Computed values

At the r2SCAN on HSE06 geometries level, the W_i defect in monoclinic hafnium(IV) oxide (charge -3, spin 1/2, about C1 symmetry, nucleus: Hf with 7 O at 2.06 to 2.35 Å and 1 W at 2.73 Å, 2.73 Å from the atom with the most spin) (remark: hardly checked against measurements for such a metal; this charge is never the stable one; the isotropic part lacks core polarization) shows a ¹⁷⁷Hf isotropic hyperfine parameter a_iso of 24.1 MHz and a ¹⁷⁷Hf dipolar HFC A_dip (A∥ = A_iso + 2A_dip) of 2.09 MHz. According to r2SCAN on HSE06 geometries, the N_O defect in hafnon (hafnium(IV) silicate) (charge +2, spin 1/2, about C1 symmetry, nucleus: Hf with 8 O at 2.03 to 2.49 Å, 3.4 Å from the atom with the most spin) (remark: a lower, rearranged state exists; the isotropic part lacks core polarization) has a ¹⁷⁷Hf isotropic hyperfine parameter a_iso of 5.46 MHz and a ¹⁷⁷Hf dipolar HFC A_dip (A∥ = A_iso + 2A_dip) of 1.04 MHz. At the HSE06 level, the H_i–H_i pair in ordered Hf0.5Zr0.5O2 (Pc) (polar orthorhombic phase, Hf and Zr in alternate (001) planes, charge -1, spin 1/2, about C1 symmetry, nucleus: Hf with 7 O at 2.06 to 2.24 Å, 6.36 Å from the atom with the most spin, mean of 2 alike) (remark: hardly checked against measurements for such a metal; this charge is never the stable one; the isotropic part lacks core polarization) shows a ¹⁷⁷Hf isotropic hyperfine parameter a_iso of 17.2 MHz and a ¹⁷⁷Hf dipolar HFC A_dip (A∥ = A_iso + 2A_dip) of 0.49 MHz.